First-principles data

According to r2SCAN on HSE06 geometries, interstitial H next to interstitial O in β-Si3N4 in P63/m (charge 0, spin 1/2, about C1 symmetry, nucleus: Si with 4 N at 1.72 to 1.76 Å, 2.82 Å from the atom with the most spin) (remark: this charge is never the stable one; the isotropic part lacks core polarization) has an isotropic HFCC of ²⁹Si of 8.65 MHz and an anisotropic ²⁹Si hyperfine constant b (A∥ = a + 2b) of -0.88 MHz.

According to r2SCAN on HSE06 geometries, a pair made of a Si vacancy and an O interstitial in Si (charge +1, spin 1/2, about C2v symmetry, nucleus: Si with 4 Si at 2.35 to 2.38 Å, 3.63 Å from the atom with the most spin, mean of 2 alike) (remark: the isotropic part lacks core polarization) has an isotropic HFCC of ²⁹Si of -21.4 MHz and an anisotropic ²⁹Si hyperfine constant b (A∥ = a + 2b) of -2.15 MHz.

According to DD-PBE0 on HSE06 geometries, a Cr dopant on a Si site in 4H-SiC in P6_3mc (4H polytype, charge +1, spin 1/2, on the hexagonal site of Si, about C1 symmetry, nucleus: Si with 4 C at 1.88 to 1.90 Å, 3.1 Å from the atom with the most spin, mean of 2 alike) (remark: the isotropic part lacks core polarization) has an isotropic HFCC of ²⁹Si of -29.7 MHz and an anisotropic ²⁹Si hyperfine constant b (A∥ = a + 2b) of -2.32 MHz.

At the r2SCAN on HSE06 geometries level, N on O's site next to P on Si's site in α-quartz SiO2 in P3221 (charge +1, spin 1/2, about C1 symmetry, nucleus: Si with 3 O at 1.60 Å and 1 N at 1.75 Å, 1.75 Å from the atom with the most spin) (remark: the isotropic part lacks core polarization) shows an isotropic HFCC of ²⁹Si of 35.3 MHz and an anisotropic ²⁹Si hyperfine constant b (A∥ = a + 2b) of -0.16 MHz.